| formula | system | functional | remark | ΔE_B(Hf 4f7/2) relative to the substrate line [eV] |
|---|---|---|---|---|
| monoclinic HfO2 (-111) surface after fluorination (18.3 × 10¹⁴ F atoms/cm²) | surface Hf atom (bonded to 7 O and F; 5.5 Å below the adsorbate-free surface's top heavy atom) beside intact adsorbed AlMe3, surface coverage 0.76 nm⁻² | PBEsol ΔSCF on r²SCAN+rVV10 geometries | its lab check passed, but had no case like this; the surface is metastable, as it has a lower form; partly dissociated, with a bond stretched by over 18%; at best metastable, as a reacted form is lower; a bond of the surface opens; less sure for a transition metal in a compound | 0.02 |